Q: What does r²SCAN give for SrTl4 (#139)?
A: The width of the hyperbolic range of photon energy is 0.00 eV, the chroma C* is 3, the lightness L* is 90, the redness a* is 0.00, the yellowness b* is 3 and the least plasma energy over polarisations is 4.72 eV.

Q: What does r²SCAN+rVV10 give for SbTe (#225)?
A: The width of the hyperbolic range of photon energy is 0.00 eV, the chroma C* is 3, the lightness L* is 96, the redness a* is 1, the yellowness b* is 2 and the least plasma energy over polarisations is 10.41 eV.

Q: What does r²SCAN give for HfTaB4 (#71)?
A: The width of the hyperbolic range of photon energy is 0.00 eV, the chroma C* is 12, the lightness L* is 79, the redness a* is 1, the yellowness b* is 12 and the least plasma energy over polarisations is 6.82 eV.

Task: estimate the r²SCAN+rVV10 result for ThHSe (#129).
Answer: width of the hyperbolic range of photon energy 0.00 eV, chroma C* 17, lightness L* 50, redness a* 7, yellowness b* -15 and least plasma energy over polarisations 2.96 eV

Q: What does r²SCAN give for BaGe2 (Fd-3m)?
A: The width of the hyperbolic range of photon energy is 0.00 eV, the chroma C* is 10, the lightness L* is 82, the redness a* is 1, the yellowness b* is 10 and the least plasma energy over polarisations is 4.83 eV.

Task: estimate the r²SCAN result for CaPd (#63).
Answer: width of the hyperbolic range of photon energy 0.00 eV, chroma C* 8, lightness L* 77, redness a* 4, yellowness b* 6 and least plasma energy over polarisations 2.60 eV

Q: What does r²SCAN give for SrInGa (#62)?
A: The width of the hyperbolic range of photon energy is 0.00 eV, the chroma C* is 4, the lightness L* is 83, the redness a* is -4, the yellowness b* is -1 and the least plasma energy over polarisations is 2.12 eV.

Q: What does r²SCAN give for Mg6IrAl2 (#189)?
A: The width of the hyperbolic range of photon energy is 0.00 eV, the chroma C* is 3, the lightness L* is 86, the redness a* is 3, the yellowness b* is 0.00 and the least plasma energy over polarisations is 4.78 eV.

Task: estimate the r²SCAN+rVV10 result for NiAs-type ZrTe (#194).
Answer: width of the hyperbolic range of photon energy 0.00 eV, chroma C* 3, lightness L* 76, redness a* 0.00, yellowness b* 3 and least plasma energy over polarisations 2.76 eV

Q: What does r²SCAN give for Li15Cu8Sn6 (#225)?
A: The width of the hyperbolic range of photon energy is 0.00 eV, the chroma C* is 17, the lightness L* is 78, the redness a* is -1, the yellowness b* is 17 and the least plasma energy over polarisations is 3.92 eV.

Task: estimate the r²SCAN result for BaIn6 (#65).
Answer: width of the hyperbolic range of photon energy 0.00 eV, chroma C* 3, lightness L* 89, redness a* 0.00, yellowness b* 3 and least plasma energy over polarisations 4.34 eV

Q: What does r²SCAN give for Ti5Te4 (#87)?
A: The width of the hyperbolic range of photon energy is 0.00 eV, the chroma C* is 6, the lightness L* is 70, the redness a* is 1, the yellowness b* is 6 and the least plasma energy over polarisations is 2.04 eV.

Task: estimate the r²SCAN result for PdSeS (#19).
Answer: width of the hyperbolic range of photon energy 0.00 eV, chroma C* 6, lightness L* 69, redness a* 6, yellowness b* 2 and share of sunlight that a flat surface absorbs 58 %

Task: estimate the r²SCAN result for Ba2Cd3Sb4 (C222).
Answer: width of the hyperbolic range of photon energy 0.00 eV, chroma C* 4, lightness L* 74, redness a* -4, yellowness b* 0.00 and least plasma energy over polarisations 1.81 eV

Q: What does r²SCAN give for V2RuSi (#216)?
A: The width of the hyperbolic range of photon energy is 0.00 eV, the chroma C* is 2, the lightness L* is 80, the redness a* is 0.00, the yellowness b* is -2 and the least plasma energy over polarisations is 3.34 eV.

Task: estimate the r²SCAN result for Mg2PdSb (#225).
Answer: width of the hyperbolic range of photon energy 0.00 eV, chroma C* 3, lightness L* 85, redness a* 1, yellowness b* 3 and least plasma energy over polarisations 6.87 eV